r2SCAN+D3(BJ) predicts that AgH4WNS4 (I-4) has a median energy of the optical transitions of 4.990 eV.